{"formula": "ZrS2", "sg": "R-3m", "case": "sheet, 3 layers", "xc": "HSE06+D3", "calculated band gap [eV]": 1.85, "measured": "bulk ZrS2 (C6, P-3m1): band gap 1.68 eV (indirect)"}
{"formula": "BaRu₂As₂", "case": "film with its surfaces parallel to the (101) planes, thickness ≈ 8 Å, indices referred to the ordered cell, P substituted for the outermost As", "xc": "WC", "calculated band gap [eV]": 0.00}
{"formula": "tetragonal Ir₄Ni₅", "sg": "No. 139", "case": "(110) facet, 16.5 Å thick film", "xc": "HSE", "calculated band gap [eV]": 0.00}
{"formula": "WFe2Al", "sg": "P4/mmm", "case": "(110) surface, 4.0 Å film", "xc": "HSE", "calculated band gap [eV]": 0.00}